DFT results

At the PBEsol level, ZnBaTe2O7 in Ama2, no. 40 (pressure: 7.5 GPa) shows a calculated band gap of 1.81 eV.

According to rVV10, ruthenium diselenide (RuSe2) in C2/m, no. 12 (under +1.2% shear between [001] and [010]) (remark: doubtful: the gap is so narrow that the bands may be crossed or inverted) has a calculated band gap of 0.05 eV. In experiments on unstrained RuSe2 (Pa-3), the optical gap is 1.0 eV (298 K).

At the HSE06 level, KCd2InSe4 (potassium cadmium indium selenide) in I-42m, no. 121 ((001) biaxial strain, ε = +1%) (remark: doubtful: it relaxed to a cell whose proportions differ from the given one's by over 8%) shows a volume of 31.7 Å³ per atom.

According to HSE06, RbCs2Bi in Fm-3m has a calculated smallest direct gap of 0.911 eV.